Simulation summary

## InAl2PAs2 (space group I-4m2), at 1 GPa
DSH results
calculated band gap Eg: 2.10 eV

## wurtzite CdSe (space group P63mc), -1% biaxial strain in the (10-10) plane
LMBJ results
calculated band gap Eg: 1.99 eV
experimental value: unstrained CdSe (hexagonal, P63mc): band gap 1.75 eV

## B19 MoRh, +1.2% uniaxial strain along [010]
HSE results
calculated band gap Eg: 0.00 eV
experimental value: unstrained MoRh (phase not stated): band gap 0 eV (a metal, no gap)

## BiGaWO6 (space group No. 149)
RS-DDH results
calculated band gap Eg: 2.84 eV

## Ir2SeSF2 (space group No. 6)
DD-r²SCANH+SOC results
calculated band gap Eg: 2.18 eV

## CsH2I (space group No. 59)
BEEF-vdW results
remark: doubtful: it relaxed to a cell whose proportions differ from the given one's by over 8%
calculated band gap Eg: 4.41 eV

## Cd3MgS4 (space group No. 38)
HSE results
calculated band gap Eg: 2.58 eV

## HfTiMo2 (space group No. 225)
HSE results
calculated band gap Eg: 0.00 eV